formula; symmetry; case; lab value; functional; remark; result
Co2Ni7H; P-31m; double counting: fixed, kelvin: 600; -; PBEsol+DMFT at 600 K with a fixed double counting, paramagnetic; -; "energy gap from paramagnetic DMFT 0.0 eV; effective mass enhancement from dynamical mean-field theory 2.2; linear specific-heat coefficient γ (DMFT, per f.u.) 155.1 mJ/(mol K²); largest screened local moment along one axis from paramagnetic DMFT 1.1 Bohr magnetons; max. local √⟨m_z²⟩ (DMFT) 1.69 Bohr magnetons"
ZrMoNi2Ga2; P-62m; -; -; DFT-PBE; -; cell volume per atom 14.8 Å^3/atom
Co5NiPt2; Amm2; -; -; DFT-r2SCAN; -; magnetic moment 1.42 μB/atom
Li4BN2(N3); P4/mmm; -; -; DFT-r2SCAN; -; magnetic moment 0.00 μB/atom
Fr2SnAs2; Ibam; -; -; r²SCAN+rVV10; -; ΔHf -0.55 eV per atom
AlICl6; C2/m; -; -; DFT-HSE06; -; theoretical band gap 3.33 eV
Ir3Se2Br5; P-1; -; -; r²SCAN+D4; -; ΔHf -0.35 eV per atom
Ti3Sb; Pm-3n; -; -; DFT-PBEsol; -; ΔHf -0.43 eV per atom
HfTa3B4; Pm; -; -; DFT-r2SCAN; -; "density 13.71 g/cm³; decomposition energy (negative if stable) -2 meV atom⁻¹; atomisation energy per atom 7.74 eV per atom; N(EF) 0.19 per eV per atom"
NaPbCl3; Pnma; -; -; r²SCAN+rVV10; -; cell volume per atom 24.2 Å^3/atom
Eu2HfO5; Imm2; -; -; DFT-PBEsol; -; energy to promote an f electron to empty band states (Hubbard-I limit) 7.9 eV
stannite silver zinc tin sulfide; -; -; Ag2ZnSnS4 (pirquitasite, I-4): density 4.822 g/cm³ (calculated from X-ray cell, X-ray diffraction); DFT-PBE; -; "density 4.65 g/cm³; decomposition energy (negative if stable) 6 meV atom⁻¹; atomisation energy per atom 3.08 eV per atom"
Eu(OH)2I; P21/m; -; -; DFT-r2SCAN; the magnetic order is undecided; magnetic moment 1.04 μB/atom
LiBaBr3; Cmcm; -; -; diffusion Monte Carlo on cohesion (with LDA's fixed nodes, against r²SCAN); -; DMC correction to the cohesive energy 0.00 eV per atom
(C2H7N)(C2N2S4); P1; -; -; r²SCAN+D4; -; density 1.43 g/cm³
Li2MgTiO4; I4/mmm; -; -; DFT-HSE06; -; theoretical band gap 2.94 eV